According to GGA-PBEsol, intermetallic TaW3Mo2 [Amm2] has a near-Fermi-level density of states (DOS, window half-width ≈ 0.2 eV) of 0.440 states/eV per atom.
At the GGA-PBEsol level, Mn3PtNi2Sb3 (manganese platinum nickel antimonide) [P3m1] (under biaxial strain of -1% in the (0001) plane) shows a near-Fermi-level density of states (DOS, window half-width ≈ 0.2 eV) of 0.241 states/eV per atom, a spin polarization P close to the Fermi level of 91.39 %, a maximum local spin moment of 3.603 μB, an E_strained − E_unstrained of 2.008 meV/atom and a ⟨σ_∥⟩ (tension positive) of -1.858 GPa.